DFT results

Task: estimate the RPBE//rev-vdW-DF2 result for C6H6* dissociation to cyclo[CCHCHCHCHCH]* and H* over Ru(0001).
Answer: E_a from the adsorbed reactant 0.89 eV and apparent activation energy relative to the gas-phase reactant 0.25 eV

Q: What does r2SCAN+rVV10//rev-vdW-DF2 give for the reaction MoCp(CO)2(NO)* → Mo(CO)2(NO)* + (Cp)* on Mo(110) (remark: the same calculation in rev-vdW-DF2 missed its lab check; it probably has a faster way to split; DFT didn't follow the whole path)?
A: The E_a from the adsorbed reactant is 2.89 eV and the apparent activation energy relative to the gas-phase reactant is -3.88 eV.

Task: estimate the RPBE//rev-vdW-DF2 result for the reaction CCHCHCCCO* → CCHCHCC* + CO* on Rh(211).
Answer: E_a from the adsorbed reactant 0.05 eV